Computed values

compound  symmetry  functional  remark  highest phonon wavenumber at q = 0 (without LO–TO splitting) [cm^-1]
NaBa2TlI6  R3  PET-MAD-S 1.6 (machine-learned potential)  without LO-TO splitting  126
CsAgI2  P4/nmm  SevenNet-0 (machine-learned potential)  without LO-TO splitting  110